First-principles data

optB86b-vdW on r²SCAN geometries predicts that sodium diffusion by exchange with a vacancy in ZrSi2 (zirconium disilicide) (#63) (on Si's site, paired with a Si vacancy, axes c < a < b) (remark: the same calculation in r2SCAN missed its lab check) has an activation energy for diffusion with a frozen-in vacancy concentration of 1.11 eV.
PBEsol on r²SCAN geometries predicts that iridium diffusion by exchange with a vacancy in NiSi (nickel monosilicide) (#62) (substitutional on the Ni site, paired with a Ni vacancy, b < a < c setting) (remark: the same calculation in r2SCAN missed its lab check) has an activation energy for diffusion with a frozen-in vacancy concentration of 2.74 eV.
optB86b-vdW on r²SCAN geometries predicts that rhenium diffusion by exchange with a vacancy in RhSi (rhodium monosilicide) (#62) (substitutional on the Rh site, paired with a Rh vacancy, b < a < c setting) (remark: the same calculation in r2SCAN missed its lab check) has an activation energy for diffusion with a frozen-in vacancy concentration of 2.66 eV.
optB86b-vdW on r²SCAN geometries predicts that zirconium diffusion by exchange with a vacancy in MoP (molybdenum monophosphide) (#187) (on the Mo sublattice, in a pair with one Mo vacancy) (remark: the same calculation in r2SCAN missed its lab check; a structure wasn't relaxed in its final electronic state) has an activation energy for diffusion with a frozen-in vacancy concentration of 3.94 eV.